Computed values

DFT-HSE06 run on monoclinic AuSnSbTe3 (0 1 0) surface (P21/m), slab thickness = 4.3 Å finished: IP = 5.16 eV
DFT-PBEsol run on rhombohedral Ga4Al2PSb5 (R3) finished: cell volume per atom = 27.2 Å^3/atom